Computed values

amorphous Ga-Zn oxide (Ga:Zn = 1:5), Zn atom (neighbours O at 1.93, 1.95 and 2.03 Å; H at 1.64 Å; nearest metal Zn at 2.58 Å; 1.64 Å from the defect) at interstitial H (charge -1; as H on metal; nearest metals Zn at 1.6 Å, Zn at 1.7 Å, Zn at 3.1 Å, Zn at 3.5 Å and Ga at 3.5 Å) by LAK on r²SCAN geometries (remark: such values missed their lab check; a learned potential made the glass; usually not the lowest form at this charge; includes a lasting rearrangement of the glass; the sign means little, as η is near 1) → ⁶⁷Zn NQCC (C_Q) 18.2 MHz, asymmetry parameter of the nuclear quadrupole interaction 0.86
amorphous ternary oxide containing gallium and zinc in a mole ratio of 1 to 2, Zn atom (bonded to 4 O; 3.07 Å from the defect) at an O vacancy holding two H (charge 0; as two H on metals; the missing O was bonded to 1 Ga and 3 Zn; nearest metals Ga at 1.8 Å, Zn at 2.1 Å, Zn at 2.2 Å, Zn at 3.1 Å and Zn at 3.2 Å) by DFT (r2SCAN) (remark: such values missed their lab check; a learned potential made the glass; includes a lasting rearrangement of the glass) → ⁶⁷Zn NQCC (C_Q) 12.6 MHz, asymmetry parameter of the nuclear quadrupole interaction 0.66